{"compound": "InAl7N8", "space_group": "Cm, monoclinic", "system": "Li interstitial (Li_{i}), ordered structure, atoms exchanged with the bulk elements", "method": "HSE06 hybrid DFT", "remark": "a lower state may be missing; not checked against measurements", "formation energy with the Fermi level at midgap [eV]": 0.49, "favored charge state for the Fermi level at the gap center [e]": 1, "defect formation energy of the +1 charge state for EF at the valence band edge [eV]": -1.78}
{"compound": "an O vacancy holding one H in amorphous In-Zn oxide (In:Zn = 5:1)", "system": "mean over sites", "method": "HSE06 + transition-state theory with r2SCAN prefactors", "remark": "a learned potential made the glass; not checked against measurements; only 10 of 21 sites gave a value; in r2SCAN it would probably ionise first at most sites", "log10 of the jump rate in Hz at 100 °C, lowest-barrier H hop between metal neighbours, charge state +1": -7.7, "log10 of the jump rate in Hz at 250 °C, lowest-barrier H hop between metal neighbours, charge state +1": -1.8, "log10 of the jump rate in Hz at 400 °C, lowest-barrier H hop between metal neighbours, charge state +1": 1.5}
{"compound": "Hf2PdH2", "space_group": "I4/mmm, tetragonal", "system": "r²SCAN geometry", "method": "HSE06 hybrid DFT", "mean Fermi velocity vF [×10⁵ m/s]": 5.10}
{"compound": "the gas-phase protolysis PtCl2(CO)2 + HCOOH → Pt(HCOO)Cl(CO)2 + HCl", "method": "PW6B95-D3(BJ)//ωB97X-D3(BJ)", "remark": "the same calculation in ωB97M-V missed its lab check on transition metals' reaction enthalpies", "reaction enthalpy ΔHr (298 K) [kJ mol⁻¹]": 32.8}
{"compound": "dissociation of adsorbed SiFN(CH3)2 into adsorbed N(CH3)2 and SiF on the Si-terminated Mo3Si(110) surface", "method": "RPBE//rev-vdW-DF2", "forward barrier Ea,fwd, referenced to the adsorbed reactant [eV]": 0.68}
{"compound": "wurtzite aluminum nitride", "space_group": "P6_3mc, hexagonal", "system": "O interstitial (O_{i}), charge q = 0, n_def = 1×10²⁰ cm⁻³", "method": "PBEsol (partly with r2SCAN force constants) + T-matrix and Boltzmann transport", "remark": "the same calculation in r2SCAN missed its lab check", "average phonon-defect scattering rate at 2 THz due to force-constant changes only [ns⁻¹]": 0.45, "average phonon-defect scattering rate at 3 THz due to force-constant changes only [ns⁻¹]": 2.5, "average phonon-defect scattering rate at 4 THz due to force-constant changes only [ns⁻¹]": 9.4, "average phonon-defect scattering rate at 6 THz due to force-constant changes only [ns⁻¹]": 92, "average phonon-defect scattering rate at 8 THz due to force-constant changes only [ns⁻¹]": 73, "average phonon-defect scattering rate at 12 THz due to force-constant changes only [ns⁻¹]": 48}
{"compound": "low-density non-crystalline InGaZnO4 (mass density 5.53 g/cm³)", "system": "Zn atom (bonded to 4 O; 2.54 Å from the defect) at interstitial H (charge -1; as H on metal; nearest metals Zn at 1.6 Å, Zn at 1.7 Å, Zn at 2.5 Å, Zn at 2.9 Å and Zn at 3.1 Å)", "method": "r2SCAN meta-GGA", "remark": "not checked against measurements; a learned potential made the glass; usually not the lowest form at this charge; includes a lasting rearrangement of the glass; without the cell's charged background, about 0.2 eV higher per unit of positive charge; with the core hole its sign may differ", "initial-state Zn 1s core-level binding energy shift relative to the Zn average in the defect-free film [eV]": -0.13, "initial-state Zn 1s core-level shift (CLS) from the same atom's binding energy in the pristine structure [eV]": -0.12}
{"compound": "loss of CF2 from gas-phase C2F5⁺ to form CF3⁺", "system": "parent molecule: pentafluoroethyl radical", "method": "ωB97M-V//ωB97X-D3(BJ)", "remark": "not checked against measurements", "ΔE_diss(0 K) [eV]": 2.15}
{"compound": "AlN (wurtzite), Zn content 8.33% and Si content 8.33% of cation sites", "system": "Al40Zn4Si4N48 SQS (one configuration), (0001) film strained biaxially by 0%, homogeneous +P to -P or reverse switching through the layered hexagonal structure", "method": "HSE06 on r2SCAN+rVV10 geometries", "remark": "not checked against measurements", "polarization switching barrier [meV per formula unit]": 454.4}
{"compound": "clean Mo(110) surface", "system": "reaction Mo(PhEt)2 → Mo(PhEt)* + PhEt* (Mo(PhEt)2 = bis(ethylbenzene)molybdenum) at a full inhibitor layer of acetylacetone (enol) (bound by Hacac → C5H7O2* + ½ H2; 3.3 per nm²), lateral cell area 1.54 nm², under 10 Pa of gas", "method": "transition-state theory on optB88-vdW//r2SCAN+rVV10", "remark": "not checked against measurements; a structure isn't fully relaxed; from a constrained structure, not a true saddle; its electronic state is in doubt; the inhibitors move aside, over an unknown barrier; with estimated vibrations", "log10 of the forward rate constant from the adsorbed state (s⁻¹) at 250 °C": -70.3}
{"compound": "bilayer of H-WSTe (S-W-Te from the bottom) on WSe2 in AbA BcB stacking", "system": "stacking listed bottom to top, anions in uppercase, layers strained to a common in-plane lattice constant", "method": "HSE06-D3(BJ) on r2SCAN+rVV10 geometries", "remark": "not checked against measurements", "out-of-plane potential difference (top minus bottom, in vacuum) [mV]": 1410.9}
{"compound": "FeB-type HfSi(010) with a flat, clean surface", "system": "primitive surface cell", "method": "PBEsol + spin-orbit coupling + Boltzmann transport", "remark": "the same calculation in r2SCAN missed its lab check on pure metals", "surface diffuseness 1 − p (0 = fully specular)": 0.252, "resistivity increase due to surface scattering times film thickness, per surface, for thick films, averaged over the direction of current flow [μΩ cm nm]": 20.97, "dρ/d(1/t) per surface in the thick-film limit, J ∥ [001] [μΩ cm nm]": 25.46, "dρ/d(1/t) per surface in the thick-film limit, J ∥ [100] [μΩ cm nm]": 16.66, "unrelaxed 1 − p, with p the Fuchs specularity parameter (0 for specular reflection)": 0.256, "resistivity size-effect coefficient per surface, Δρ × t, thick-film limit, diffuse limit (p = 0) [μΩ cm nm]": 83.10}
{"compound": "a-In-Zn-O (cation ratio In:Zn = 1:3)", "system": "Zn atom (bonded to 4 O; 2.68 Å from the defect) (the lower in coupling of 2 such) at interstitial H (charge +1; as a hydroxyl; nearest metals Zn at 2.5 Å, Zn at 2.5 Å, Zn at 2.5 Å, Zn at 2.6 Å and Zn at 2.7 Å)", "method": "r2SCAN meta-GGA", "remark": "such values missed their lab check; a learned potential made the glass; the sign means little, as η is near 1", "nuclear quadrupole coupling constant C_Q of ⁶⁷Zn [MHz]": -16.6, "quadrupolar asymmetry": 0.95}
{"compound": "SiO2 (silica)", "space_group": "P3_121, trigonal", "system": "alpha-quartz form, [2-1-10] tensile test, cell otherwise relaxed", "method": "RPBE", "tensile Cauchy stress σ at a strain of 1% [GPa]": 0.91, "tensile Cauchy stress σ at a strain of 1.75% [GPa]": 1.63, "tensile Cauchy stress σ at a strain of 2.5% [GPa]": 2.45, "tensile Cauchy stress σ at a strain of 3.8% [GPa]": 4.03, "tensile Cauchy stress σ at a strain of 5% [GPa]": 5.71, "tensile Cauchy stress σ at a strain of 5.6% [GPa]": 6.62}
{"compound": "gas-phase ion-pair formation e⁻ + Si(OMe)2(OEt) → Si(OMe)2⁺ + OEt⁻ + e⁻", "method": "PBE0-D3(BJ)//ωB97X-D3(BJ)", "remark": "not checked against measurements", "thermochemical reaction threshold ΔE(0 K) [eV]": 9.71}
{"compound": "freestanding anatase (I41/amd) TiO2 (001) slab with 6 cation layers", "system": "unpassivated", "method": "HSE06 on r2SCAN+rVV10 geometries", "remark": "not checked against measurements; these methods wrongly put other TiO2 phases below rutile", "total energy minus that of the bulk rutile (P42/mnm) phase [meV per cation]": 233.2, "ΔE_bulk of the parent crystal vs. rutile (P42/mnm) [meV per cation]": -91.7}
{"compound": "Ni2SnP", "space_group": "Pnma, orthorhombic", "system": "structure optimized with r2SCAN, axes chosen so that a > c > b", "method": "LAK", "mean Fermi velocity vF [×10⁵ m/s]": 6.44}
{"compound": "anatase TiO2 with 2 Al for Ti and 1 O vacancy in 8 formula units", "system": "lowest arrangement found, (101) film at +2% biaxial strain, space group P-1", "method": "DD-PBE0 on r2SCAN+rVV10 geometries", "remark": "not checked against measurements; for one orientation of the dopants", "calculated bandgap energy [eV]": 4.44}
{"compound": "polar orthorhombic (Pca21) Hf0.5Zr0.5O2 with Be on 9.38% of the cation sites and compensating vacancies on 4.69% of the O sites", "system": "stress-free, one quasi-random Zr15Hf14Be3O61 cell", "method": "r2SCAN+rVV10", "ECN(Be)": 3.3, "average bond length of Be [Å]": 1.628, "ECN(Hf)": 6.5, "average bond length of Hf [Å]": 2.116, "ECN(Zr)": 6.5, "average bond length of Zr [Å]": 2.132}
{"compound": "RuCp2 adsorbed on Ge(100)-(2×1), with one H on each dimer atom", "system": "adsorbed as the whole molecule, 0.78 per square nanometre", "method": "r2SCAN+rVV10", "substrate deformation energy E_def,sub [eV]": 0.00, "ΔE_def of the adsorbate [eV]": 0.00, "interaction energy of the strained adsorbate and surface in the distortion/interaction analysis [eV]": -0.55, "non-local dispersion part of the adsorption energy [eV]": -0.43}
{"compound": "solution-phase equilibrium C5H7O2⁻ + [Mg(H2O)6]²⁺ ⇌ [Mg(C5H7O2)(H2O)4]⁺ + 2 H2O (solvent: water)", "system": "ligand, in any protonation state: acetylacetonate", "method": "PBE0-D3(BJ)/SMD//B3LYP-D4 with no outer waters", "remark": "the same calculation in ωB97M-V/SMD missed its lab check; the method's mean absolute error on like measurements is 8.8 log units", "log₁₀ K_bind (25 °C)": 12.3}
{"compound": "amorphous indium gallium zinc oxide with an atomic ratio of In:Ga:Zn = 1:3:2", "system": "Ga atom (bonded to 4 O; 3.62 Å from the defect) at interstitial H (charge -1; as a hydroxyl; nearest metals Zn at 2.4 Å, In at 2.7 Å, Ga at 2.7 Å, Zn at 2.7 Å and In at 2.8 Å)", "method": "r2SCAN meta-GGA", "remark": "such values missed their lab check; a learned potential made the glass; metals trap two of the electrons, and in HSE06 such forms are almost never as stable as charge +1; includes a lasting rearrangement of the glass", "C_Q(⁷¹Ga) [MHz]": 10.1, "quadrupolar asymmetry": 0.78}
{"compound": "TaP", "space_group": "I41md", "system": "free-standing 1.2 nm diameter [100] nanowire, 24 atoms per repeat, as Ta12P12, in a competing spin state with moments of up to 0.4 μB that sum to 0.17 μB", "method": "r2SCAN meta-GGA", "remark": "magnetic here, unlike the bulk, perhaps spuriously; functionals differ widely on its moments; not relaxed again in its lowest spin state", "energy per 24-atom cell relative to the spin state with moments of up to 0.63 μB summing to 0.4 μB [eV]": 0.028}
{"compound": "bare Pt(111) surface", "system": "ordered monolayer of the thiol C6H6S (R-SH → RS* + ½ H2, R = phenyl), areal density 4.28 nm⁻², 2-molecule supercell", "method": "rev-vdW-DF2", "remark": "not checked against measurements", "average reaction energy per adsorbate (uncoated surface and gas as reference, negative = favourable) [eV]": -1.64, "reaction energy per unit area relative to the uncoated surface and gas-phase molecules (negative = favorable) [eV/nm²]": -7.0, "work function of the surface without the monolayer [eV]": 5.99}
{"compound": "Al8Mo3", "space_group": "C2/m, monoclinic", "system": "missing Al atom (VAl), unit cell angle β = 101°", "method": "r2SCAN + transition-state theory with r2SCAN vibrations", "remark": "this method missed its lab check on diffusion in compounds", "log10 of the defect diffusion coefficient along the a axis in cm²/s at 300 °C": -11.4}
{"compound": "SiC", "space_group": "P63mc", "system": "recoiling Si atom, 4H polytype, on one of the polytype's inequivalent sites, bonded to 4 C, 192-atom cell at 0 K, kicked along [-0.2 -0.8 1 0.35], 54° from pointing at a bonded neighbour, on a line that passes 0.7 Å from the Si atom 4.3 Å ahead", "method": "r2SCAN molecular dynamics", "highest kinetic energy reached by any atom except the primary knock-on atom after a recoil of 11.9 eV [eV]": 2.5, "highest kinetic energy reached by any atom except the primary knock-on atom after a recoil of 14.3 eV [eV]": 2.2, "highest kinetic energy reached by any atom except the primary knock-on atom after a recoil of 17.2 eV [eV]": 2.6, "highest kinetic energy reached by any atom except the primary knock-on atom after a recoil of 20.6 eV [eV]": 2.5, "highest kinetic energy reached by any atom except the primary knock-on atom after a recoil of 24.8 eV [eV]": 2.4, "highest kinetic energy reached by any atom except the primary knock-on atom after a recoil of 29.7 eV [eV]": 3.1}
{"compound": "MgO", "space_group": "Fm-3m", "system": "V on Mg's site, neutral, 3 unpaired electrons", "method": "r2SCAN meta-GGA", "V self-force constant (same in all directions) [eV/Å²]": 18.8}
{"compound": "the gas-phase dissociative electron attachment e⁻ + SrI2 → SrI⁻ + I", "method": "PBE0-D3(BJ)//ωB97X-D3(BJ)", "remark": "not checked against measurements", "thermochemical reaction threshold ΔE(0 K) [eV]": 2.40}
{"compound": "Al0.67Sc0.33N (wurtzite), Gd content 2.08% of cation sites", "system": "zero external stress, single Al31Sc16GdN48 SQS cell, lowest-lying free (unconstrained) switching path found, 48-f.u. cell", "method": "HSE06 on r2SCAN+rVV10 geometries", "remark": "not checked against measurements", "polarization switching barrier [meV per formula unit]": 61.2}
{"compound": "HfZrO4", "space_group": "P21", "system": "C on Zr's site, an ordered alloy", "method": "r2SCAN meta-GGA", "shortest C–O bond length, q = 0 [Å]": 1.27, "C off-site displacement, q = 0 [Å]": 1.27, "shortest C–O bond length, q = -2 [Å]": 1.29, "C off-site displacement, q = -2 [Å]": 1.64, "shortest C–O bond length, q = -3 [Å]": 1.36, "C off-site displacement, q = -3 [Å]": 1.58}
{"compound": "NaTl", "space_group": "Cmcm", "system": "r2SCAN structure, axes c < b < a", "method": "r2SCAN + Boltzmann transport with a constant mean free path", "remark": "not checked against measurements", "three-axis-averaged transverse orbital Δρ/ρ(0) at Bℓ = 100 T nm (ℓ the mean free path) [%]": 4.5, "three-axis-averaged transverse orbital Δρ/ρ(0) at Bℓ = 1000 T nm (ℓ the mean free path) [%]": 87, "orbital contribution to the longitudinal magnetoresistance at Bλ = 100 T nm, averaged over x, y and z [%]": 2.1, "orbital contribution to the longitudinal magnetoresistance at Bλ = 1000 T nm, averaged over x, y and z [%]": 26}
{"compound": "the aqueous cleavage of the Si-N bond of Si(NHSiH3)(NH2)2-NH2 (a cluster model of silicon nitride) by acid hydrolysis with H3O⁺", "system": "3 further explicit waters, etchant at 1 mol/L, associative path", "method": "PBE0-D3(BJ)/SMD//B3LYP-D4", "remark": "this method missed its lab check; in ωB97M-V/SMD it lies below a neighboring minimum, so is no barrier from that side", "ΔG‡(TS2, H transfer) measured from the separated reactants at 25 °C [kJ mol⁻¹]": -19.1, "relative free energy of TS3 (2 H transfers, 25 °C, isolated reactants = 0) [kJ mol⁻¹]": -12.3}